surface step MoOCl4* + SiI3* → MoOCl3* + SiClI3* at Si-terminated MoSi2(10-11) in its hexagonal phase by RPBE//rev-vdW-DF2 (remark: this method puts whole depositions too far uphill; the surface itself rearranges; an adsorbate has partly split) -> reaction energy (each species adsorbed separately) -0.12 eV
TiN (Fm-3m), (331) surface, unreconstructed, vicinal to Ti-ended (111), lowest-energy edge termination in PBEsol at midway chemical potentials, whose least coordinated atom is Ti with 3 neighbours, with 0.67 more N atoms per period than the crystal and its terraces would have by RPBE on rescaled PBEsol geometries (remark: not checked against measurements) -> surface energy (chemical potentials midway between the pure elements' limits) 2.54 J/m²
amorphous In-Ga-Zn-O (In:Ga:Zn = 5:1:3), O atom (bonded to 3 In and 1 Zn; 3.69 Å from the defect) at interstitial H (charge +1; as a hydroxyl; nearest metals Ga at 2.3 Å, In at 2.5 Å, Ga at 2.8 Å, In at 2.9 Å and Zn at 3.0 Å) by r2SCAN meta-GGA (remark: such values missed their lab check; a learned potential made the glass; includes a lasting rearrangement of the glass) -> quadrupole coupling C_Q of ¹⁷O 2.46 MHz, field-gradient asymmetry η 0.46
oxygen vacancy (V_O) in the vicinity of the GeO2/Ge(001) interface, distance to interface 1 = 4.8 Å, in a-GeO2, Ge coordination number 2 by HSE06 hybrid DFT (remark: one site in one model; one charge is only metastable; this method missed its lab check) -> transition level above valence band of Ge (+1/0) -0.41 eV, transition level below conduction band of Ge (+1/0) 1.08 eV, transition level above valence band of amorphous GeO2 (+1/0) 3.00 eV, transition level below conduction band of amorphous GeO2 (+1/0) 2.19 eV, transition level above valence band of Ge (0/-1) 1.29 eV, transition level below conduction band of Ge (0/-1) -0.63 eV
reaction PtO(MeCp)* → Pt(MeCp)* + O* on Pt(111) by harmonic transition-state theory on r2SCAN+rVV10//rev-vdW-DF2 (remark: the same calculation in rev-vdW-DF2 missed its lab check on barriers; an adsorbate's ring lies on the surface, and has nearly left its metal) -> log10 of the forward rate constant in s⁻¹ (200 °C) 10.5, log10 of the forward rate constant in s⁻¹ (300 °C) 11.1, log10 of the forward rate constant in s⁻¹ (400 °C) 11.4
InAl3As4 (P-43m), P on Al's site, an ordered alloy, in the growth that favours it most, with chemical potentials relative to the elements of -0.24 eV for P and -1.25 eV for Al by r2SCAN with HSE06 band edges (remark: not checked against measurements) -> formation energy with Fermi level at valence band top (charge +2) 0.36 eV, formation energy with Fermi level at valence band top (charge +1) 1.09 eV, formation energy with Fermi level at valence band top (charge 0) 2.21 eV, formation energy with Fermi level at valence band top (charge -1) 3.94 eV, formation energy with Fermi level at valence band top (charge -2) 6.08 eV, formation energy with Fermi level in mid gap 2.17 eV
regular Si-Si bond near the interface of SiO2 on relaxed Si0.25Ge0.75(001), 0.7 Å into the Si0.25Ge0.75 from interface 2, total charge 0, reaction: Si-Si + NH3 → Si-NH2 + H-Si by r2SCAN + transition-state theory with a kT/h prefactor (remark: one path at one site in one model; an end point may not be fully relaxed; not checked against measurements) -> log10 of the zero-point-corrected reverse rate per second (at 125 °C) -13.1, log10 of the zero-point-corrected reverse rate per second (at 400 °C) -2.2
zinc-blende indium phosphide, O_P-N_P, charge -1, C1 but nearly Cs symmetry, local vibrational mode: the 2nd highest of 5 by r2SCAN meta-GGA -> harmonic wavenumber 462 cm-1, harmonic wavenumber (64-site cell, one k-point) 462 cm-1, harmonic wavenumber (¹⁵N in place of ¹⁴N at the defect's N) 447 cm-1